compound & symmetry & case & theory & remark & result \\
\hline
ZnTe & No. 216 & in tension along [100], other stresses relaxed & HSE06 on r2SCAN geometries & past the first instability in r2SCAN; on a coarse k-mesh that may miss the band edges & band gap at the r2SCAN maximum stress 0.00 eV \\
rutile GeO2 & No. 136 & N_O-V_O associate, charge 0, spin 1/2, about C2v symmetry, nucleus: Ge with 1 N at 1.80 Å and 4 O at 1.82 to 1.93 Å, 3.65 Å from the atom with the most spin, mean of 2 alike & PBEsol on HSE06 geometries & this charge is never the stable one & germanium-73 quadrupole coupling constant (QCC) 59.1 MHz; site spin magnetisation (Voronoi-cell integration) 0.118 electrons \\
reaction Ti(N(CH3)2)3Cp(g) + 6 H2(g) → Ti(s) + 3 HCN(g) + 8 CH4(g) & - & - & r2SCAN+rVV10//rev-vdW-DF2 & this method missed its lab check, putting depositions too far uphill & electronic energy of reaction 0.09 eV; ΔG_rxn (200 °C, each gas at 1 bar) -2.93 eV; ΔG_rxn (300 °C, each gas at 1 bar) -3.63 eV; ΔG_rxn (400 °C, each gas at 1 bar) -4.31 eV \\
the gas-phase dissociation MnCp(CO)(SMe2) → MnCp(SMe2) + CO & - & - & r2SCAN-D4//ωB97X-D3(BJ) & not checked against measurements & BDE at 0 K 2.13 eV \\
bare TiN(100) & - & surface Ti atom (bonded to H and 5 N; level with the adsorbate-free surface's top heavy atom) beside the adsorbed product of the step H2O → OH* + H* (H2O dissociates at a bond to H), coverage 0.86 per nm² & PBEsol ΔSCF on r2SCAN+rVV10 geometries & its lab check passed, but had no case like this; the product may have lower forms & Ti 2p3/2 relative binding energy (substrate line set to zero) 0.11 eV \\
hexagonal 4H-SiC(11-20), initially bare, with O adsorbed at 29.8 per nm² & - & removal of one surface atom as CO2(g), 1.07 nm² cell & RPBE//r2SCAN+rVV10 & not checked against measurements; a rebuilt layer, which a real surface needn't reach; an upper bound & minimum removal energy over the sites sampled, any ligands coming from the surface -0.89 eV \\
NbC & Fm-3m & Pd migration by the vacancy mechanism, on C's site, paired with a vacancy of C, rich limits set by the pure elements or spontaneous vacancies, ignoring other compounds & optB86b-vdW on r2SCAN geometries & the same calculation in r2SCAN missed its lab check; diffusion in real samples may be far faster & E_a for diffusion, equilibrium c_v, Nb-rich 3.02 eV; E_a for diffusion, equilibrium c_v, C-rich 3.14 eV \\
Si2H6 on the (0001) face of ruthenium precovered by N,N′-dimethylacetamidinate at 3.1 per nm² & - & 1.59 nm² cell, Me-amd: N,N'-dimethylacetamidinate & optB88-vdW//rev-vdW-DF2 & a rough estimate, and no saddle & E_pen through the adlayer (relative to the gas phase) 0.25 eV \\